Computed values

Formula	Symmetry	Method	Remark	Result
La₂MgO₆Si	R3̄, no. 148	DFT-PBEsol	-	incompressibility 178 GPa
AuC₂GaTi₄	P6̄m2, no. 187	BEEF-vdW	doubtful: the average over energy may be far from the value at the Fermi level itself, and can even change the other way	mean density of states in a window of roughly ±0.2 eV centred on EF 0.664 states/eV per atom
AlCrF₆	R3̄, no. 148	DFT-HSE06	-	cell volume per atom 11.8 Å³/atom
CdHg₂Te₅Zn₂	R3m, no. 160	PET-OMAD-S (machine-learned potential)	-	c44 13.10 GPa; VRH Poisson's ratio 0.345; speed of sound (longitudinal, polycrystalline) 3.060 km/s; transverse sound velocity vt of the polycrystalline aggregate 1.490 km/s; ΘD (elastic) 157.2 K